First-principles data

| Crystal | Case | Method | Remark | Result |
|---|---|---|---|---|
| reaction Ni(Cp)* → Ni* + (Cp)* on Ni/Si-terminated NiSi(010) (axes b < a < c) | - | harmonic transition-state theory on r2SCAN+rVV10//rev-vdW-DF2 | the same calculation in rev-vdW-DF2 missed its lab check on barriers | log10(k1/s⁻¹), forward step, T = 200 °C 4.5; log10(k1/s⁻¹), forward step, T = 300 °C 5.9; log10(k1/s⁻¹), forward step, T = 400 °C 6.9; log10 of the reverse rate coefficient in s⁻¹ per surface site at 300 °C, for unit coverages of the reacting species 3.7 |
| reaction Sc(Me-amd)Cp2* → Sc(CH3NC(CH3)NCH2)Cp2* + H* on Al/Sc-terminated Al3Sc(111) precovered with 2.0 Me-amd per nm² | 2.03 nm² cell, Me-amd: N,N'-dimethylacetamidinate | harmonic transition-state theory on optB88-vdW//rev-vdW-DF2 | the same calculation in rev-vdW-DF2 missed its lab check on clean surfaces' barriers; may be too fast, as any rise to the separated fragments isn't counted | log10(k1/s⁻¹), forward step, T = 200 °C 1.7; log10(k1/s⁻¹), forward step, T = 300 °C 3.5; log10(k1/s⁻¹), forward step, T = 400 °C 4.8; log10(reaction probability per collision from the gas) at 300 °C, site blocking by the layer ignored -5.9 |
| AlHCl2(ads) → AlHCl(ads) + Cl(ads) on Al-terminated Ni2Al3(10-11) | - | harmonic transition-state theory on rev-vdW-DF2 | this method missed its lab check on barriers | log10(k1/s⁻¹), forward step, T = 200 °C 8.0; log10(k1/s⁻¹), forward step, T = 300 °C 8.8; log10(k1/s⁻¹), forward step, T = 400 °C 9.3; log10 of the reverse rate coefficient in s⁻¹ per surface site at 300 °C, for unit coverages of the reacting species 7.6; log10 of the reactive sticking probability at 300 °C 0.0 |
| the reaction CH3OH* → CH3O* + H* on Al-terminated D023-ZrAl3(110) | - | harmonic transition-state theory on RPBE//rev-vdW-DF2 | - | log10(k1/s⁻¹), forward step, T = 200 °C 9.5; log10(k1/s⁻¹), forward step, T = 300 °C 10.1; log10(k1/s⁻¹), forward step, T = 400 °C 10.5; log10 of the reverse rate coefficient in s⁻¹ per surface site at 300 °C, for unit coverages of the reacting species -0.4; log10 of the reactive sticking probability at 300 °C -3.5 |
| surface reaction TiF3_ads → TiF2_ads + F_ads on C54-type TiSi2(131) terminated by both Si and Ti atoms (axis convention a < b < c) | - | harmonic transition-state theory on RPBE//rev-vdW-DF2 | - | log10(k1/s⁻¹), forward step, T = 200 °C 1.6; log10(k1/s⁻¹), forward step, T = 300 °C 3.6; log10(k1/s⁻¹), forward step, T = 400 °C 4.9; log10 of the reverse rate coefficient in s⁻¹ per surface site at 300 °C, for unit coverages of the reacting species 3.9 |
| CH3CH2I* dissociation to CH3CHI* and H* on the PhEt-covered Ru(0001) surface (1.3 PhEt/nm²) | 1.59 nm² cell, PhEt: ethylbenzene | harmonic transition-state theory on rev-vdW-DF2 | this method missed its lab check on clean surfaces' barriers; further bonds break past the saddle | log10(k1/s⁻¹), forward step, T = 200 °C 0.4; log10(k1/s⁻¹), forward step, T = 300 °C 2.6; log10(k1/s⁻¹), forward step, T = 400 °C 4.2 |
| the reaction MoOCl4* → MoCl4* + O* on Mo(321) precovered with 5.4 Al per nm² | 1.11 nm² cell | harmonic transition-state theory on RPBE//rev-vdW-DF2 | an adsorbed state may be short-lived; it may split as it lands; may be too fast, as any rise to the separated fragments isn't counted | log10(k1/s⁻¹), forward step, T = 200 °C 11.0; log10(k1/s⁻¹), forward step, T = 300 °C 11.3; log10(k1/s⁻¹), forward step, T = 400 °C 11.4 |
| Ru(CO)5(ads) → Ru(CO)4(ads) + CO(ads) on the Al-terminated (100) surface of RuAl at a CH3 precoverage of 6.2 nm⁻² | 1.61 nm² cell | harmonic transition-state theory on r2SCAN+rVV10//rev-vdW-DF2 | the same calculation in rev-vdW-DF2 missed its lab check on clean surfaces' barriers; may be too fast, as any rise to the separated fragments isn't counted | log10(k1/s⁻¹), forward step, T = 200 °C 2.9; log10(k1/s⁻¹), forward step, T = 300 °C 4.7; log10(k1/s⁻¹), forward step, T = 400 °C 5.9; log10(reaction probability per collision from the gas) at 300 °C, site blocking by the layer ignored -6.8 |
| the reaction cyclo[CH2CH2CH2CH2CH2CH2CH2CH]* → cyclo[CH2CH2CH2CH2CH2CH2CHCH]* + H* on Al/Cu-terminated η2-CuAl(001) (axes b < c < a) | - | harmonic transition-state theory on rev-vdW-DF2 | this method missed its lab check on barriers | log10(k1/s⁻¹), forward step, T = 200 °C 3.2; log10(k1/s⁻¹), forward step, T = 300 °C 4.9; log10(k1/s⁻¹), forward step, T = 400 °C 6.2; log10 of the reverse rate coefficient in s⁻¹ per surface site at 300 °C, for unit coverages of the reacting species 5.4 |
| I transfer from adsorbed SiClI to the Mo/Si-terminated tetragonal MoSi2(110) surface to give SiCl* and I* | - | harmonic transition-state theory on r2SCAN+rVV10//rev-vdW-DF2 | the same calculation in rev-vdW-DF2 missed its lab check on barriers; no saddle, as the path falls straight to the products | log10(k1/s⁻¹), forward step, T = 200 °C 11.4; log10(k1/s⁻¹), forward step, T = 300 °C 11.6; log10(k1/s⁻¹), forward step, T = 400 °C 11.8; log10 of the reverse rate coefficient in s⁻¹ per surface site at 300 °C, for unit coverages of the reacting species 8.4 |
| the reaction CH3CH2OH* → CH3CH2O* + H* on Rh(111) precovered with 1.9 (EtCp) per nm² | 1.57 nm² cell | harmonic transition-state theory on rev-vdW-DF2 | this method missed its lab check on clean surfaces' barriers | log10(k1/s⁻¹), forward step, T = 200 °C 7.7; log10(k1/s⁻¹), forward step, T = 300 °C 8.4; log10(k1/s⁻¹), forward step, T = 400 °C 9.0; log10 of the reverse rate coefficient in s⁻¹ per surface site at 300 °C, for unit coverages of the reacting species 7.1 |
| bond cleavage in H2O2* to yield OOH* and H* on Ir(111) with an acetylacetonate adlayer of 3.1 ligands nm⁻² | 1.61 nm² cell, acac: acetylacetonate | harmonic transition-state theory on rev-vdW-DF2 | this method missed its lab check on clean surfaces' barriers; the layer has a lower arrangement that the search missed; the search may have missed a lower arrangement of the layer | log10(k1/s⁻¹), forward step, T = 200 °C 8.0; log10(k1/s⁻¹), forward step, T = 300 °C 8.6; log10(k1/s⁻¹), forward step, T = 400 °C 9.0 |
| (C5H5)Al(CH3CH(CH2)CH3)(a) → Al(CH3CH(CH2)CH3)(a) + C5H5(a) over Al/Ir-terminated IrAl(110) | - | harmonic transition-state theory on r2SCAN+rVV10//rev-vdW-DF2 | the same calculation in rev-vdW-DF2 missed its lab check on barriers; an adsorbate's ring lies on the surface, and has nearly left its metal; the saddle is mainly another motion than the bond's breaking | log10(k1/s⁻¹), forward step, T = 200 °C 5.2; log10(k1/s⁻¹), forward step, T = 300 °C 6.7; log10(k1/s⁻¹), forward step, T = 400 °C 7.8 |
| the reaction SiF4* → SiF3* + F* on Pt(111) | - | harmonic transition-state theory on RPBE//rev-vdW-DF2 | the reactant is unbound in this method, so this means little | log10(k1/s⁻¹), forward step, T = 200 °C -4.5; log10(k1/s⁻¹), forward step, T = 300 °C -1.7; log10(k1/s⁻¹), forward step, T = 400 °C 0.3 |
| the reaction SiCl2I* → SiClI* + Cl* on Co/Si-terminated CoSi2(110) | - | harmonic transition-state theory on optB88-vdW//rev-vdW-DF2 | the same calculation in rev-vdW-DF2 missed its lab check on barriers | log10(k1/s⁻¹), forward step, T = 200 °C 8.7; log10(k1/s⁻¹), forward step, T = 300 °C 9.4; log10(k1/s⁻¹), forward step, T = 400 °C 9.9; log10 of the reverse rate coefficient in s⁻¹ per surface site at 300 °C, for unit coverages of the reacting species 10.8 |
| loss of one I atom from adsorbed Hf(NH2)I to the Hf/N-terminated HfN(100) surface, leaving Hf(NH2)* and I* | - | harmonic transition-state theory on r2SCAN+rVV10//rev-vdW-DF2 | the same calculation in rev-vdW-DF2 missed its lab check on barriers; close to its periodic image, so may depend on the cell's size; no saddle was found on the path | log10(k1/s⁻¹), forward step, T = 200 °C 4.9; log10(k1/s⁻¹), forward step, T = 300 °C 6.4; log10(k1/s⁻¹), forward step, T = 400 °C 7.5; log10 of the reverse rate coefficient in s⁻¹ per surface site at 300 °C, for unit coverages of the reacting species 12.9 |
| the reaction Ni(CH2CHCH2)2* → Ni(CH2CHCH2)(CH2CCH2)* + H* on Ni-terminated δ-Ni2Si(100) (axes b < a < c) | - | harmonic transition-state theory on RPBE//rev-vdW-DF2 | - | log10(k1/s⁻¹), forward step, T = 200 °C 2.2; log10(k1/s⁻¹), forward step, T = 300 °C 4.1; log10(k1/s⁻¹), forward step, T = 400 °C 5.4 |
| surface reaction TaBr5* + H* ⟶ TaBr4* + HBr* over Si-terminated TaSi2(10-12) with 13.8 nm⁻² of preadsorbed H | 1.53 nm² cell | harmonic transition-state theory on rev-vdW-DF2 | this method missed its lab check on clean surfaces' barriers; it may split as it lands; the surface itself rearranges; the barrier may be too high, as the path starts above the reactants' lowest state; the layer rearranges into a higher form than its reference, and a lower one may exist; may be too fast, as any rise to the separated fragments isn't counted | lg(kf/s⁻¹) at 200 °C, site-normalised, unit coverages -1.9; lg(kf/s⁻¹) at 300 °C, site-normalised, unit coverages 0.8; lg(kf/s⁻¹) at 400 °C, site-normalised, unit coverages 2.7 |
| reaction TiCpCl3* + H* → TiCpCl2* + HCl* on Si-terminated TiSi(210) (axes b < c < a) | - | harmonic transition-state theory on optB88-vdW//rev-vdW-DF2 | the same calculation in rev-vdW-DF2 missed its lab check on barriers; only an estimate, as no saddle converged | lg(kf/s⁻¹) at 200 °C, site-normalised, unit coverages -3.5; lg(kf/s⁻¹) at 300 °C, site-normalised, unit coverages -0.3; lg(kf/s⁻¹) at 400 °C, site-normalised, unit coverages 1.9; log10 of the reverse rate coefficient in s⁻¹ per surface site at 300 °C, for unit coverages of the reacting species 6.0 |
| the reaction SiH3Br* → SiH2Br* + H* on Si-terminated HfSi(210) (axes b < c < a) | - | harmonic transition-state theory on RPBE//rev-vdW-DF2 | it probably has a faster way to split | log10(k1/s⁻¹), forward step, T = 200 °C 10.4; log10(k1/s⁻¹), forward step, T = 300 °C 11.0; log10(k1/s⁻¹), forward step, T = 400 °C 11.3; log10 of the reverse rate coefficient in s⁻¹ per surface site at 300 °C, for unit coverages of the reacting species 10.9; log10 of the reactive sticking probability at 300 °C 0.0 |
| reaction Mo(cyclo[CCHCHCHCH])(Cp)* → Mo(Cp)* + cyclo[CCHCHCHCH]* on Si-terminated Mo5Si3(110) | - | harmonic transition-state theory on rev-vdW-DF2 | this method missed its lab check on barriers | log10(k1/s⁻¹), forward step, T = 200 °C 4.2; log10(k1/s⁻¹), forward step, T = 300 °C 5.7; log10(k1/s⁻¹), forward step, T = 400 °C 6.8; log10 of the reverse rate coefficient in s⁻¹ per surface site at 300 °C, for unit coverages of the reacting species 4.9 |
| dissociation of adsorbed CH3CH(CH3)NC(CH3)NC(CH3)CH3 into adsorbed CH3CH(CH3)NC(CH3)N and CH3CCH3 on the (101) surface of θ-CuAl2, Al/Cu-terminated | - | harmonic transition-state theory on rev-vdW-DF2 | this method missed its lab check on barriers | log10(k1/s⁻¹), forward step, T = 200 °C 4.4; log10(k1/s⁻¹), forward step, T = 300 °C 6.1; log10(k1/s⁻¹), forward step, T = 400 °C 7.3; log10 of the reverse rate coefficient in s⁻¹ per surface site at 300 °C, for unit coverages of the reacting species 3.5; log10 of the reactive sticking probability at 300 °C 0.0 |